First-principles data

Formula; Case; Method; Remark; q_stable at E_F = E_VBM of monoclinic HfO2 [e]; Lowest-formation-energy charge state for E_F at the conduction band edge of m-HfO2 [e]
near-interface H interstitial in the m-HfO2(001)/a-SiO2 stack; in m-HfO2, 5.6 Å from interface 2, coordinated to 1 O for q = +1 and 3 Hf for q = -1; HISS; "one site in one model; shallow levels aren't counted; its depth differs with its charge"; 1; -1